DFT results

r2SCAN+rVV10 predicts that the etch step HF(g) → F (on 1 Zr) + H (on 1 O) (HF splitting its H-F bond, starting over Zr and O) on hydroxylated monoclinic ZrO2(001), with 7.5 bridging OH per nm² (1.07 nm² cell) has a highest occupied level of the slab (before the step, relative to vacuum) of -7.10 eV, a lowest unoccupied level of the slab (before the step, relative to vacuum) of -2.71 eV and a change in the cell's outward dipole (with the products adsorbed, from the surface before the step) of -0.03 e Å.